DFT results

| formula | case | theory | remark | log10 of the prefactor of the reaction from the adsorbed state in s⁻¹ at 250 °C | base-10 logarithm of the unimolecular rate constant from the adsorbed state in s⁻¹ at 250 °C |
|---|---|---|---|---|---|
| OH-terminated amorphous SiO2 (4.1 OH nm⁻²) | reaction [C2H3O2]* + Hf(OtBu)4 → OtBu* + [C2H3O2]Hf(OtBu)3 (Hf(OtBu)4 = tetrakis(tert-butoxo)hafnium) at a full inhibitor layer of acetic acid (bound by AcOH + OH* → C2H3O2* + H2O; 3.4 per nm²), less one molecule per cell,, 1.45 nm² surface unit cell, gas-phase pressure of 10 Pa | transition-state theory on r2SCAN+rVV10 | not checked against measurements; one patch of a glass that a learned potential made; the slab has a lower form; with estimated vibrations | 13.1 | 4.3 |
| clean molybdenum (110) surface | reaction Ru(EtCp)2 → Ru(EtCp)* + EtCp* (Ru(EtCp)2 = bis(ethylcyclopentadienyl)ruthenium) at a full inhibitor layer of acetic acid (bound by AcOH → C2H3O* + O* + ½ H2; 3.9 per nm²), 1.54 nm² surface unit cell, gas-phase pressure of 10 Pa | transition-state theory on r2SCAN+rVV10 | not checked against measurements; from a constrained structure, not a true saddle; the top may be a constrained point on the way into the layer; with estimated vibrations | 12.9 | -9.9 |
| clean ruthenium (0001) surface | reaction Ru(dmbd)(CO)3 → Ru(dmbd)(CO)2* + CO* (Ru(dmbd)(CO)3 = tricarbonyl(2,3-dimethylbutadiene)ruthenium) at a full inhibitor layer of acetic acid (bound by AcOH → C2H3O2* + ½ H2; 7.6 per nm²), 1.57 nm² surface unit cell, gas-phase pressure of 10 Pa | transition-state theory on r2SCAN+rVV10 | not checked against measurements; a surface atom is drawn up, over an unknown barrier; from a constrained structure, not a true saddle; other bonds change too; the inhibitors move aside, over an unknown barrier; the top may be a constrained point on the way into the layer; with estimated vibrations | 11.7 | -41.1 |
| amorphous Si3N4 surface with 4.3 NH2 nm⁻² and 4.3 NH nm⁻² | reaction WCl5 → WCl5* (in which the surface's Si-N bond parts), 1.16 nm² surface unit cell, gas-phase pressure of 10 Pa | transition-state theory on r2SCAN+rVV10 | this method missed its lab check on sticking probabilities; includes a surface proton's move; its edge-sharing tetrahedra may be unusually reactive; one patch of a glass that a learned potential made; the slab has a lower form; with estimated vibrations | 12.9 | 1.6 |
| amorphous Al2O3 with 7.2 OH per nm² | reaction [C6H6N]* + AlMe2(OiPr) → Me* + [C6H6N]AlMe(OiPr) (AlMe2(OiPr) = isopropoxodimethylaluminium) at a full inhibitor layer of aniline (bound by aniline + OH* → C6H6N* + H2O; 4.5 per nm²), 1.11 nm² cell, gas at 10 Pa | transition-state theory on r2SCAN+rVV10 | not checked against measurements; a higher saddle may lie on the way; an unconfirmed saddle; one patch of a glass that a learned potential made; the slab has a lower form; with estimated vibrations | 8.4 | -18.0 |
| bare W(110) | reaction HfCp(NMe2)3 → Hf(C5H5)(NMe2)2* + NMe2* (HfCp(NMe2)3 = (cyclopentadienyl)tris(dimethylamido)hafnium) at a full inhibitor layer of methanesulfonic acid (bound by MeSO3H → CH3SO3* + ½ H2; 6.1 per nm²), less one molecule per cell,, 1.48 nm² cell, gas at 10 Pa | transition-state theory on r2SCAN+rVV10 | not checked against measurements; a lower path may exist; from a constrained structure, not a true saddle; the inhibitors move aside, over an unknown barrier; with estimated vibrations | 8.2 | -49.4 |
| OH-terminated amorphous HfO2 (6.7 OH nm⁻²) | reaction O-H* + Hf(MeCp)2Me(OMe) → O-Hf(MeCp)2(OMe)* + CH4 (Hf(MeCp)2Me(OMe) = methoxo(methyl)bis(methylcyclopentadienyl)hafnium) at a full inhibitor layer of butanethiol (bound by BuSH + OH* → C4H9S* + H2O; 3.3 per nm²), 1.19 nm² surface unit cell, gas-phase pressure of 10 Pa | transition-state theory on r2SCAN+rVV10 | not checked against measurements; a surface atom is drawn up, over an unknown barrier; an unconfirmed saddle; one patch of a glass that a learned potential made; with estimated vibrations | 10.1 | -15.2 |
| bare Cu(111) | reaction CF3C2H4SH → C3H4F3S* + H* (by C-H scission), 0.88 nm² cell, gas at 10 Pa | transition-state theory on r2SCAN+rVV10 | this method missed its lab check on sticking probabilities; with estimated vibrations | 13.0 | 0.8 |
| clean (100)-oriented TiN surface | reaction MeSH → SMe* + H* (by S-H scission, with the H going to the surface's N; MeSH = methanethiol), 1.16 nm² surface unit cell, gas-phase pressure of 10 Pa | transition-state theory on r2SCAN+rVV10 | this method missed its lab check on sticking probabilities; with estimated vibrations | 12.5 | 10.8 |